Calculated properties

Within CCSD(T)//ωB97X-D3(BJ), the gas-phase conversion of Ta(CH3)Cl2F2 to TaCl2F3 via protonolysis by HF with release of CH4 (remark: the same calculation in ωB97M-V missed its lab check on activation energies; its basis overbinds saddles with such heavy atoms, so the barrier is probably too low) is found to have a singlet TS enthalpy relative to isolated reactants (T = 298 K) of 13.1 kJ mol⁻¹.
Within ωB97M-V//ωB97X-D3(BJ), the gas-phase protolysis Ti(CH3)2Cp2 + N2H4 → Ti(NH2NH)(CH3)2Cp + CpH (remark: this method missed its lab check on activation energies) is found to have a singlet TS enthalpy relative to isolated reactants (T = 298 K) of 96.7 kJ mol⁻¹.
Within PW6B95-D3(BJ)//ωB97X-D3(BJ), the gas-phase conversion of Zr(NH2)Cl3 to Zr(NH2)2Cl2 via protonolysis by NH3 with release of HCl (remark: the same calculation in ωB97M-V missed its lab check on activation energies; the saddle lies below the separated products; a lower saddle may exist) is found to have a singlet TS enthalpy relative to isolated reactants (T = 298 K) of 81.2 kJ mol⁻¹.
Within PW6B95-D3(BJ)//ωB97X-D3(BJ), the gas-phase ligand-exchange reaction Sn(CH3)4 + Zn(C2H5)2 → Sn(C2H5)(CH3)3 + Zn(C2H5)(CH3) (remark: not checked against measurements) is found to have a singlet TS enthalpy relative to isolated reactants (T = 298 K) of 123.8 kJ mol⁻¹.
Within r2SCAN-D4//ωB97X-D3(BJ), the abstraction reaction GeCl2 + SiCl3 → GeCl + SiCl4 in the gas phase (remark: the same calculation in ωB97M-V missed its lab check on activation energies; the saddle lies below the separated products) is found to have a doublet TS enthalpy relative to isolated reactants (T = 298 K) of -34.8 kJ mol⁻¹.
Within CCSD(T)//ωB97X-D3(BJ), the gas-phase silylation VOCl3 + SiHCl3 → VO(SiCl3)Cl2 + HCl (remark: not checked against measurements; its basis overbinds saddles with such heavy atoms, so the barrier is probably too low) is found to have a singlet TS enthalpy relative to isolated reactants (T = 298 K) of 169.7 kJ mol⁻¹.
Within CCSD(T)//ωB97X-D3(BJ), the gas-phase conversion of Ru(OH)F4 to Ru(OH)2F3 via protonolysis by H2O with release of HF (remark: the same calculation in ωB97M-V missed its lab check on activation energies; the saddle lies below the separated products; its basis overbinds saddles with such heavy atoms, so the barrier is probably too low) is found to have an activation enthalpy ΔH‡ at 298 K (quartet pathway, relative to isolated reactants) of -56.3 kJ mol⁻¹.
Within r2SCAN-D4//ωB97X-D3(BJ), the gas-phase conversion of SnCl3F to SnCl2F2 via protonolysis by HF with release of HCl (remark: the same calculation in ωB97M-V missed its lab check on activation energies) is found to have a singlet TS enthalpy relative to isolated reactants (T = 298 K) of 31.7 kJ mol⁻¹.